With r²SCAN+rVV10, we obtain for a neutral S atom on As's site in clean GaAs(111)B(2×2) slab (surface cell area 1.66 nm²) (remark: includes a rearrangement of the surface; its electronic state is in doubt) a mean S–host bond length d_avg at a site in the third atomic layer of 2.44 Å.